YAgW2O8 (P2/c) by r²SCAN with spin–orbit coupling => valence spin splitting 0.00 meV, valence spin splitting coefficient α 0.00 eV Å, conduction spin splitting 0.00 meV, conduction spin splitting coefficient α 0.00 eV Å
C14H15N3OS2 (P-1) by r²SCAN+rVV10 => volume 10 Å³ per atom
NbVMo2 (Fm-3m) by r²SCAN => interband ε2 (0.5 eV) 79, interband ε2 (0.75 eV) 44, interband ε2 (1 eV) 31, interband ε2 (1.25 eV) 27, interband ε2 (1.5 eV) 30, interband ε2 (2 eV) 28
KGdBeS3 (Cmcm, no. 63) by r²SCAN => electron effective mass 1.00 electron masses